PdCoAgO4 [Imma] | HSE | high-frequency dielectric constant 8.50 | n 2.92 | n_max − n_min 0.462 | below-gap reflectance 0.239 | α_e 13.4 Å³ per formula unit
CrPtSbO6 [P4_2nm] | r2SCAN+U and PBEsol+U | high-frequency dielectric constant 6.71 | ionic dielectric constant 4.75 | n 2.59 | n_max − n_min 0.233 | below-gap reflectance 0.196 | α_e 15.3 Å³ per formula unit